Computed values

Calculations on orthorhombic ferric oxychloride (FeOCl) in Pmmn, no. 59 with r²SCAN+U+rVV10 yield a mean Bader charge on iron atoms of 1.85 e, a mean Bader charge on oxygen atoms of -1.25 e and a mean Bader charge on chlorine atoms of -0.59 e.